First-principles data

Calculations on trigonal C5 Si4 V1 (P3m1) with r2SCAN+SOC yield a theoretical energy band gap of 0.0 eV.
With r2SCAN meta-GGA, we obtain for trigonal Cu2 Ga1 O4 Sc1 (P$\bar{3}$m1) (+2.25% equibiaxial strain in (0001)) (remark: without LO-TO splitting) a highest optical phonon frequency at Γ of 747 cm-1.